Computed values

With r2SCAN with semicore states, we obtain for a Zn atom (bonded to 3 O at 1.88 to 2.00 Å) in low-density a-InGaZnO₄ (ρ = 5.53 g/cm³) (melt-quench model no. 5, without defects) (remark: such values missed their lab check; a learned potential made the glass) a quadrupole coupling C_Q of ⁶⁷Zn of 50.5 MHz.